First-principles data

At the r²SCAN level, an O atom (bonded to 2 In and 1 Ga; 2.82 Å from the defect) at an O vacancy holding one H (charge +1; as H on metal; the missing O was bonded to 2 Ga and 1 Zn; nearest metals Ga at 1.8 Å, Zn at 1.8 Å, Ga at 2.9 Å, Zn at 3.8 Å and Ga at 3.9 Å) in amorphous InGaZnO4 (remark: such values missed their lab check; a learned potential made the glass) shows a ¹⁷O NMR quadrupolar coupling parameter C_Q of 4.70 MHz and a quadrupolar asymmetry of 0.41.